Simulation summary

* CdGeAs2N4 (P21): r2SCAN+rVV10 volume 14.8 Å³ per atom
* TiZn16Sn7Si8As32 (P-4): r2SCANh volume 23.1 Å³ per atom
* ordered CuSiAsSe0.25S0.75 (Pm): hybrid DFT (HSE06) volume 19.7 Å³ per atom
* Cd2AgTlSe4 (I-4): DFT (r2SCAN) volume 29.1 Å³ per atom